Calculated properties

Ba3SrCu4Sb4 (C2/m)
functional: SevenNet-l3i5 (machine-learned potential)
energy of formation: -0.71 eV/atom

Cd2SnGeAs4 (I-4)
functional: r2SCAN+D3(BJ)-ATM
volume: 26.5 Å³/atom

monoclinic Mo3 S3 Se2 Te1 (No. 8), under biaxial strain of +1.5% in the (001) plane, other dimensions fixed
functional: rVV10
energy relative to the unstrained cell: 6.028 meV/atom
mean in-plane stress, positive in tension: 2.998 GPa

hexagonal Cl2 I1 Na1 (No. 194)
functional: GAM
computed band gap: 1.31 eV

2H-NbSe2
functional: r2SCAN+D3(BJ)
lattice constant a: 3.459 Å
lattice constant c: 12.91 Å
density: 6.228 g/cm³
mean distance to the nearest neighbour: 2.598 Å
shortest distance from Se to its first shell of neighbours: 2.598 Å
longest distance from Se to its first shell of neighbours: 2.598 Å
experimental value: a = 3.45 Å (hexagonal), density 6.3 g/cm³

Cd2Hg4Te3SSe2 (P1)
functional: PET-OMAD-S (machine-learned potential)
transverse speed of sound in a polycrystal: 1.343 km/s
elastic Debye temperature: 143.9 K

La2O3 (R-3c)
functional: DFT-PBEsol
energy of formation: -3.43 eV/atom
experimental value: La2O3 (A-type hexagonal, P-3m1): formation enthalpy -1793.7 kJ/mol

orthorhombic Cu2 Ge1 S1 Se2 (No. 36)
functional: HISS
computed smallest direct gap: 1.711 eV

tetragonal Au1 Ir5 (No. 123)
functional: r2SCAN+rVV10
density of states within about 0.2 eV of the Fermi level: 0.865 states/eV per atom

tetragonal Ge1 Ni2 Ru2 Si1 (No. 99)
functional: DFT-PBEsol
elastic constant C44: 65.95 GPa
largest spin moment on one atom: 0.558 μB

W3Rh2Pt (P4/mmm)
functional: SevenNet-0 (machine-learned potential)
remark: without LO-TO splitting
top optical phonon: 221 cm-1

trigonal S2 Se4 Sn2 Zr1 (No. 156)
functional: MS2
remark: doubtful: it includes the strain energy of another functional's geometry
energy of formation: -0.81 eV/atom

HfZr3Sn2N2 (P3m1)
functional: optB88-vdW
density of states within about 0.2 eV of the Fermi level: 0.435 states/eV per atom

monoclinic Cu10 In1 Sn1 (No. 12), biaxial ε_∥ = -1.6%, (010) plane
functional: DFT-HSE06
volume: 13.4 Å³/atom

orthorhombic Al1 As2 Ga1 (No. 25)
functional: DFT-r2SCAN
lowest optical phonon at the zone centre (negative if imaginary): 63.44 cm⁻¹
mean electronic relative permittivity: 9.690
long-wavelength refractive index (mean over directions): 3.113

Cr2Pd (P4/nmm), at 2 GPa
functional: DFT-PBEsol
remark: without LO-TO splitting
top optical phonon: 331 cm-1

tetragonal Al1 Au1 Cd2 S4 (No. 121)
functional: DFT-PBEsol
energy of formation: -0.63 eV/atom

tetragonal Ag1 Pd1 Y2 (No. 123)
functional: optB88-vdW
density of states within about 0.2 eV of the Fermi level: 0.798 states/eV per atom

SrAg2PbS4 (I-42m)
functional: DFT-r2SCAN
lattice constant a: 6.978 Å
lattice constant c: 7.803 Å
density: 5.584 g/cm³
mean distance to the nearest neighbour: 2.608 Å
shortest distance from S to its first shell of neighbours: 2.486 Å
longest distance from S to its first shell of neighbours: 2.486 Å

monoclinic Hf1 Si6 Ti1 V1 (No. 8)
functional: PET-OMAD-S (machine-learned potential)
remark: doubtful: it relaxed to a cell whose proportions differ from the given one's by over 8%
shear modulus (Hill average): 42.83 GPa
Young's modulus (Hill average): 116.6 GPa
Poisson's ratio (Hill average): 0.361
longitudinal speed of sound in a polycrystal: 5.840 km/s
transverse speed of sound in a polycrystal: 2.720 km/s
elastic Debye temperature: 376.5 K

rhombohedral F6 Ir1 Pb1 (No. 148)
functional: SevenNet-l3i5 (machine-learned potential)
bulk modulus: 13 GPa

Cu6Ga2N (Fm-3m)
functional: DFT-r2SCAN
computed band gap: 0.00 eV

tetragonal Fe5 Ga2 Ni1 (No. 139)
functional: DFT-r2SCAN
density: 8.270 g/cm³
mean distance to the nearest neighbour: 2.521 Å
lattice constant a: 5.041 Å
lattice constant c: 7.544 Å
mean distance from Fe to its 12 nearest neighbours: 2.570 Å
mean distance from Ni to its 12 nearest neighbours: 2.570 Å

wolframite NiWO4, biaxial ε_∥ = -3%, (100) plane
functional: SevenNet-l3i5 (machine-learned potential)
remark: not the ground state
energy relative to the unstrained cell: 14.31 meV/atom
mean in-plane stress, positive in tension: -6.898 GPa